Simulation summary

We ran HSE06 ΔSCF on r2SCAN geometries on interstitial Ru in zinc-blende GaAs [F-43m] (charge +2, atom: As with 4 Ga at 2.49 to 2.50 Å and 1 Ru at 2.80 Å, 2.8 Å from the defect) (remark: such values missed their lab check; one k-point can split like atoms by about 0.3 eV) and found that its binding-energy shift of the As 3d photoemission peak from its position in the defect-free material is 0.69 eV.